First-principles data

r2SCAN predicts that orthorhombic VMnAs (Amm2) has a theoretical density of 7.12 g/cc, a decomposition energy (negative if stable) of 101 meV atom⁻¹, a cohesive energy of 3.98 eV per atom and a total density of states (TDOS) at EF of 0.43 per eV per atom.